Q: What does HSEsol give for CaGa2SiO6 in Cc?
A: The computed smallest valence-to-conduction band gap at the same k-point is 5.171 eV.

Q: What does rev-vdW-DF2 give for SnSb4Se7 in P-3m1, No. 164?
A: The lowest optical phonon frequency at Γ (imaginary shown as negative) is 19.68 cm-1.

Q: What does MS-B86bl give for Ni4Co3Fe in Immm, No. 71?
A: The net magnetization is 1.3 μB per atom.

Task: estimate the HSE06 result for Ru2P2SeS in P-1, No. 2 (P-1 order with 64% unlike pairs).
Answer: E_rel (reference: P-1 ordering, 36% unlike pairs) 2.760 meV atom⁻¹

Q: What does HSE12 give for CdSbTe2Cl in C2/m, No. 12?
A: The volume is 32 Å3/atom.

Task: estimate the HSE06 result for Ta2SrK2O7 in I4/mmm, No. 139 (-2% uniaxial strain along [110]).
Answer: electron effective mass 0.44 m_e

Task: estimate the r²SCAN result for Pt2PdRh21 in Immm, No. 71.
Answer: D_calc 13.24 g/cm3, avg. NN distance rNN 2.694 angstrom, length of lattice vector a 5.396 angstrom, length of lattice vector b 7.630 angstrom, c-axis length 16.19 angstrom and average Pd-site bond length (12 nearest neighbors) 2.700 angstrom

Task: estimate the HSE06 result for SnPbSe2 in Amm2, No. 38.
Answer: computed smallest valence-to-conduction band gap at the same k-point 0.957 eV and hole effective mass (harmonic mean over directions) 0.159 m_e

Experimentally, unstrained C (phase not stated) has a band gap of 5.4 eV.
Q: What does rev-vdW-DF2 give for rhombohedral graphite (C) in R-3m (-0.5% uniaxial strain along [11-20])?
A: The computed bandgap is 0.0 eV.

Q: What does TASK give for stannite InMn2CuSe4?
A: The computed bandgap is 1.7 eV.

Q: What does MS1 give for IrN2 in P21/c (-1% uniaxial strain along [010])?
A: The electron effective mass is 1.46 m_e.

Task: estimate the revPBE0 result for PtPdMnO6 in P-31c, No. 163 (spins alternating (0001) planes).
Answer: net magnetization 0.0 μB per atom

Task: estimate the r²SCAN result for Ti10B5CSi4 in Pm (-0.5% uniaxial strain along [100]).
Answer: first-shell C bond distance (max.) 2.216 angstrom and mean strain normal to the load axis 0.155 %

Q: What does r²SCAN give for SnSi2O6 in C222, No. 21 (-1.2% biaxial strain in the (001) plane)?
A: The volume is 16 Å3/atom.

Task: estimate the r²SCAN result for MgCa2S3 in P-3m1, No. 164.
Answer: formation energy per atom -2.2 eV atom⁻¹

Task: estimate the HSE06 result for Al2Ga3InAs2Sb4 in P1, No. 1 (+2% uniaxial strain along [010]).
Answer: volume 28 Å3/atom

Q: What does mBJ give for SnZrSi2O8 in I-4, No. 82 (+3% biaxial strain in the (001) plane, other dimensions held)?
A: The computed bandgap is 3.6 eV.

Measurements on HgSe (F-43m) find a band gap of 0.0 eV (zero-gap material).
Q: What does DSH give for HgSe in Pnma?
A: The computed smallest valence-to-conduction band gap at the same k-point is 2.331 eV.

Q: What does PBEsol give for Cu5AuAg2 in Cmmm, No. 65?
A: The density of states within about 0.4 eV of the Fermi energy is 0.277 states/eV per atom.

Q: What does HSEsol give for InSbSe4 in P-1, No. 2?
A: The computed bandgap is 0.0 eV.

Task: estimate the r²SCAN result for ScCdIn2 in P4/mmm.
Answer: D_calc 7.302 g/cm3, avg. NN distance rNN 3.132 angstrom, length of lattice vector a 4.486 angstrom, c-axis length 4.373 angstrom and average Cd-site bond length (12 nearest neighbors) 3.146 angstrom

Task: estimate the vdW-DF-C09 result for CoFeLa in Imma, No. 74.
Answer: density of states within about 0.2 eV of the Fermi energy 1.170 states/eV per atom, electron spin polarization in an energy window around EF -48.10 % and highest spin moment of any atom 2.168 μB

Task: estimate the PET-OMAD-S (machine-learned potential) result for PdLa4O8 in Cmmm, No. 65.
Answer: lowest optical phonon frequency at Γ (imaginary shown as negative) -157.2 cm-1

Task: estimate the r²SCAN result for HgNaPS4 in I-4, No. 82.
Answer: electron effective mass 0.50 m_e